We ran DFT (PBEsol) on CuHg2GaSe4 in I-42m and found that its bulk elastic modulus is 60 GPa.
We ran r2SCAN+rVV10 on the (10-1) face of Sr3Al3N5 in P-1 and found that its ionization potential (IP) is 2.59 eV.
We ran RPBE on the (20-21) surface of NiAs-type PtSn in P63/mmc and found that its specific surface energy is 0.83 J m⁻².
When CaBi2O6 in P-31m is calculated with DFT (r2SCAN), the magnetic moment is 0.00 Bohr magnetons per atom.
When Cd3Zn8SnTe12 in P1 is calculated with a fit to the RPA's screening (on r2SCAN's bands), the screening wave vector is 1.15 Å⁻¹.
When Ir2S7 in Pmmn is calculated with hybrid DFT (HSE06), the computed energy band gap is 1.99 eV.
We ran hybrid DFT (HSE06) on C4S2F12 in P21/c and found that its computed smallest valence-to-conduction band separation at the same k-point is 5.76 eV.
We ran DFT (r2SCAN) on BaGdO3 in R-3c and found that its magnetic moment is 1.20 Bohr magnetons per atom.